Calculated properties

TiV₂B (No. 63) / r²SCAN / average interband ε₂ between 800 and 2500 nm 45